DFT results

Q: What does r²SCAN give for Hg2Mn3S2Te3 in R3m (remark: not the ground state)?
A: The electronic density of states near the Fermi level (within about 0.2 eV) is 0.050 states/eV per atom, the spin polarization near the Fermi level is 58.58 % and the largest single-site spin moment (m_max) is 4.573 Bohr magnetons.

Q: What does WC+SOC give for InGeTe2 in R-3m?
A: The electronic density of states near the Fermi level (within about 0.2 eV) is 0.431 states/eV per atom and the Fermi-surface average of v_F is 7.212 10⁵ m/s.